DFT results

GaO (Pbca) / r2SCAN+rVV10 / magnetization M: 0.00 μB per atom
trigonal Ti4Zr4Fe3Li4Na9O27 (P321) / r2SCAN / magnetization M: 0.00 μB per atom